DFT results

a shorted capacitor of wurtzite Al0.86Sc0.14N (0001) between Co(0001) electrodes, 8 cation planes thick, ordered alloy with zigzag chains of the rarer cation, hcp Co strained to fit the film, abrupt single-domain model, at the interface that the polarization points away from
functional: r2SCAN+rVV10
remark: not checked against measurements; an electrode reconstructed
areal density of contacts from the film's Sc to the electrode's Co: 6.6 per nm²
shortest length of contacts from the film's Sc to the electrode's Co: 2.66 Å
mean length of contacts from the film's Sc to the electrode's Co: 2.90 Å